Ga2CuAsTe2(100) surface (I-4m2, no. 119), 8.3 Å film by r2SCAN (remark: doubtful: the gap is so narrow that the bands may be crossed or inverted) → calculated smallest direct gap 0.141 eV
CaRbCl3(100) surface (P4/mbm, no. 127), 11.1 Å film by HSE06 → mean distance to the nearest neighbour 2.805 Å, distance between the film's outermost nuclei 10.26 Å, shortest distance between two atoms 2.593 Å
GaZn2AgO4 (Fmm2, no. 42) by HSE06 → lattice constant a 6.853 Å, lattice constant b 6.854 Å, lattice constant c 8.701 Å, density 6.051 g/cm³, mean distance to the nearest neighbour 1.947 Å, mean distance from Ga to its 4 nearest neighbours 1.851 Å
CuNiZr2(010) surface (P2_1/m, no. 11), 8.3 Å film by HSEsol+SOC → work function 3.87 eV
Cu2HfSc3 (P4/mmm, no. 123) by HSEsol+SOC → density of states within about 0.2 eV of the Fermi level 0.620 states/eV per atom
Au2Ta (Cmmm, no. 65) by BEEF-vdW → density of states within about 0.4 eV of the Fermi level 0.411 states/eV per atom
Cu5Sb, thin (010)-oriented layer, about 8 Å thick, with As for the outermost Sb by PBEsol (remark: doubtful) → density of states within about 0.2 eV of the Fermi level 0.271 states/eV per atom
Sn2CdPbSe4 (Pm, no. 6), neutral Sn vacancy defect (site 2 of 2), 32-atom cell, from the pure elements by LDA (remark: doubtful: it includes the strain energy of another functional's geometry) → defect formation energy 1.47 eV
GaPb5STe5 (P1), far pair by HSE06 (remark: doubtful: it includes the strain energy of another functional's geometry) → interaction energy of the pair (negative for attraction) -0.594 eV
Co5Cr(010) surface (Amm2, no. 38), 3.7 Å film by PBEsol+DMFT → largest lasting moment of a d shell in the paramagnet 1.329 μB, largest instantaneous moment of a d shell 2.413 μB, mass enhancement of the quasiparticles 3.198
Pt2Fe(11-20) surface (P6_3/mmc, no. 194), 8.6 Å film by r2SCAN → work function 5.11 eV
Ga12AgY3 (P4/mmm, no. 123), neutral Ga vacancy defect (site 1 of 5), 32-atom cell by TM → density of states within about 0.4 eV of the Fermi level 0.366 states/eV per atom